Calculated properties

[RPBE] asymmetric 35.4° grain boundary (1 -4 1)/(-11 -4 5) (Σ27) in bcc W (remark: not checked against measurements): GBE = 2.52 J/m²
[B2GP-PLYP-D3(BJ)//ωB97X-D3(BJ)] SnFCl2⁻ formation by electron attachment to gas-phase SnF2Cl2 with loss of a neutral fluorine atom (remark: not checked against measurements): 0 K thermochemical limit for the reaction = 0.40 eV
[transition-state theory on r2SCAN+rVV10] Cu(100), with half a layer of Cl in fourfold hollows (c(2×2)), reaction BuSH → SBu* + H* (by S-H scission, on the surface's metal atoms; BuSH = butanethiol), 10 Pa gas pressure, 1.01 nm² cell (remark: this method missed its lab check on sticking probabilities; other bonds change too; with estimated vibrations): lg(A/s⁻¹) for the forward reaction of the adsorbed reactant, T = 250 °C = 11.0, decadic logarithm of the rate coefficient in s⁻¹ for reaction out of the adsorbed state at 250 °C = -3.6
[PBE0-D3(BJ)] gaseous SiCl4(AsH3): magnitude of the dipole moment = 0.16 D, highest occupied molecular orbital eigenvalue, ε_HOMO = -7.87 eV, theoretical HOMO-LUMO energy gap = 6.98 eV, ZPE = 78.4 kJ mol⁻¹, S°_298 = 468 J/(mol K), harmonic frequency of the mode with the highest IR intensity = 618 1/cm
[DD-PBE0] interstitial hydrogen in amorphous InGaZnO4 quenched at 270 K/ps, simulation cell of 168 atoms, sample ID 4 (remark: a learned potential made the glass; the activation energy is too high, to judge by measurements; the highest saddle's energy is only estimated): percolation threshold energy for long-range hopping above the most stable site, charge state +1 = 1.46 eV
[HSE06 (partly with r2SCAN force constants) + T-matrix and Boltzmann transport] C (space group Fd-3m, no. 227), point defect Nb_C, off-centre Nb configuration with q = +1, phonon–electron scattering omitted (remark: the same calculation in r2SCAN missed its lab check on dopants that give free carriers; from a small supercell, whose images affect the defect strongly): phononic thermal conductivity at 300 K with 1 × 10¹⁷ defects per cubic centimeter = 2580 W/(m·K), lattice thermal conductivity κL (300 K, 1e18 defects/cm³) = 2330 W/(m·K), κph (T = 300 K, n_def = 1 × 10¹⁹ cm⁻³) = 1460 W/(m·K), phonon thermal conductivity at 300 K and a defect density of 1 × 10²⁰ cm⁻³ = 474 W/(m·K)
[ωB97M-V//ωB97X-D3(BJ)] gas-phase dissociation SiCl4(NHMe2)⁻ → SiCl4⁻ + HNMe2 (remark: not checked against measurements): 0 K dissociation energy = 0.27 eV
[HSE06 on r2SCAN+rVV10 geometries] tetragonal (P42/nmc) HfO2 with Zr on 25% of the cation sites, stress-free, one quasi-random Hf24Zr8O64 cell: theoretical band-gap energy (counting any defect levels) = 6.1 eV